According to PBEsol, Al<sub>2</sub>NP in R-3m, #166 has an E<sub>form</sub> of -0.52 eV/atom.
At the PBE level, Tb<sub>2</sub>Ni<sub>2</sub>In in P4/mbm, #127 shows an E<sub>form</sub> of -0.51 eV/atom.
According to PBE, In<sub>3</sub>Ga<sub>2</sub>AlSb<sub>6</sub> in C222, #21 (remark: doubtful: it includes the strain energy of another functional's geometry) has an E<sub>form</sub> of -0.13 eV/atom.
According to PBE, Sm2Fe3Ge5 in Ibam has an E<sub>form</sub> of -0.47 eV/atom.
According to PET-OMat-S (machine-learned potential), ZrGeSi<sub>4</sub>N<sub>8</sub> in I-4, #82 has an E<sub>form</sub> of -0.89 eV/atom.
According to r2SCAN, rocksalt YTe in Fm-3m, #225 has an E<sub>form</sub> of -1.53 eV/atom.
According to SevenNet-0+D3(BJ) (machine-learned potential), Lu<sub>2</sub>InN<sub>3</sub> in Immm, #71 has an E<sub>form</sub> of -1.37 eV/atom.
According to LDA, GeAs<sub>2</sub>CS<sub>5</sub> in P3m1, #156 (remark: doubtful: it includes the strain energy of another functional's geometry) has an E<sub>form</sub> of 0.33 eV/atom.
At the PBE level, an atomically thin sheet of Ge<sub>2</sub>Al<sub>2</sub>S<sub>5</sub> shows an E<sub>form</sub> of -0.61 eV/atom.
At the SevenNet-0 (machine-learned potential) level, TiO<sub>2</sub> in Fd-3m, #227 shows an E<sub>form</sub> of -3.04 eV/atom. Experimentally, TiO2 (phase not stated) has a formation enthalpy of -944.7 kJ/mol (298 K).
At the LDA level, BiSbTe<sub>3</sub> in C2/m, #12 (67% unlike-species pairs, C2/m ordering) (remark: doubtful: it includes the strain energy of another functional's geometry) shows an E<sub>form</sub> of -0.16 eV/atom.
At the revPBE level, TaNb7N8 in Fmm2 (remark: doubtful: it includes the strain energy of another functional's geometry) shows an E<sub>form</sub> of -1.20 eV/atom.
According to PET-OMat-S (machine-learned potential), LiAgCuTe2 in C2/m has an E<sub>form</sub> of -0.14 eV/atom.
At the PBEsol level, TaNb3As2P2 in Pmm2 shows an E<sub>form</sub> of -0.89 eV/atom.
At the PET-OMat-S (machine-learned potential) level, ZrAg3B2 in P6/mmm shows an E<sub>form</sub> of 0.56 eV/atom.
According to MACE-MPA-0 (machine-learned potential), HgMnS<sub>2</sub> in Cm, #8 has an E<sub>form</sub> of -0.34 eV/atom.
At the rSCAN level, GeSiO4 in P63 (remark: doubtful: it includes the strain energy of another functional's geometry) shows an E<sub>form</sub> of -2.36 eV/atom.
At the LDA level, InGaAlN<sub>3</sub> in P3m1, #156 shows an E<sub>form</sub> of -0.83 eV/atom.
At the PBEsol level, Bi<sub>2</sub>Os<sub>2</sub>O<sub>7</sub> pyrochlore shows an E<sub>form</sub> of -1.13 eV/atom.
At the LDA level, Cu2Sb in P4/nmm (remark: doubtful: it includes the strain energy of another functional's geometry) shows an E<sub>form</sub> of 0.03 eV/atom. When it is measured, the formation enthalpy is -11.7 kJ/mol (298 K).
According to PBEsol, RuPd2Ni3Si3 in Amm2 has an E<sub>form</sub> of -0.63 eV/atom.
At the PBE level, Er<sub>3</sub>Fe<sub>2</sub>Ge<sub>3</sub> in Cmcm, #63 shows an E<sub>form</sub> of -0.63 eV/atom.
According to PET-MAD-S 1.6 (machine-learned potential), Zn<sub>2</sub>SSe in P4/nmm, #129 has an E<sub>form</sub> of -0.62 eV/atom.
According to PBEsol, Cd<sub>5</sub>Se<sub>2</sub>Te<sub>3</sub> in R3m, #160 (remark: doubtful: it includes the strain energy of another functional's geometry) has an E<sub>form</sub> of -0.41 eV/atom.